When dissolved Ca in MoC in P-6m2 (rich limits set by the pure elements or spontaneous vacancies, ignoring other compounds) is calculated with DFT-r2SCAN (remark: this method missed its lab check; this route is in doubt), the activation energy for Mo-vacancy-mediated diffusion at equilibrium under Mo-rich conditions, referenced to the most stable site is 8.24 eV and the activation energy for Mo-vacancy-mediated diffusion at equilibrium under C-rich conditions, referenced to the most stable site is 7.81 eV.